First-principles data

bare Si(100), with buckled dimers (p(2×2)), recoil ejection of Si from the surface, kick 25° from the outward normal at a random open azimuth to the Si atom, which has 3 Si-Si bonds to the surface and is outermost, 1.18 nm² cell at 0 K
functional: PBEsol on r2SCAN geometries
remark: the same calculation in r2SCAN missed its lab check on differences between elements' cohesive energies
E_removal (neutral Si to infinite separation, unrelaxed): 6.44 eV